AM05 predicts that NiCuGa [#38] has a calculated E_gap of 0.00 eV. r2SCAN gives Sr2AlO3H [I4mm] (at 12 GPa) a min. optical phonon freq. at Γ (imag. as negative) of 149.7 1/cm, a mean electronic dielectric constant ε∞ of 3.607, a direction-averaged n(0) of 1.899 and an optical birefringence (extraordinary minus ordinary) of 0.034. PET-OMat-S (machine-learned potential) predicts that YLuNi2Sb2 [#115] (SL with (m, n) = (1, 1)) has a Voigt–Reuss–Hill shear modulus of 61.53 GPa, a modulus of elasticity (Hill average) of 150.4 GPa, a polycrystalline Poisson's ratio ν (Hill average) of 0.222, an aggregate compressional wave velocity VP of 4.563 km s⁻¹, a shear sound speed (polycrystalline) of 2.727 km s⁻¹ and a Debye temperature derived from elastic moduli of 326.2 K. PET-MAD-S 1.6 (machine-learned potential) gives CsAlTe2 [#140] a Voigt–Reuss–Hill shear modulus of 10.99 GPa, a modulus of elasticity (Hill average) of 27.61 GPa, a second-order elastic constant C11 of 29.79 GPa, a second-order elastic constant C12 of 12.30 GPa, a second-order elastic constant C13 of 7.31 GPa and a second-order elastic constant C33 of 61.43 GPa. r2SCAN gives BaMgInSn2 [#119] a calculated E_gap of 0.00 eV. As measured, LiAlO2 (phase not stated) has a formation enthalpy of -1190 kJ/mol (298 K). MACE-MPA-0 (machine-learned potential) gives LiAlO2 [#166] a ΔHf of -2.62 eV per atom. r2SCAN predicts that YGaH6 [#166] ((0001) biaxial strain, ε = -1%) has a min. optical phonon freq. at Γ (imag. as negative) of -390.4 1/cm. B3PW91 gives ordered TlCd0.5Zn0.5F3 [#123] (external pressure of 6 GPa) a calculated smallest valence-to-conduction band gap at the same k-point of 5.538 eV.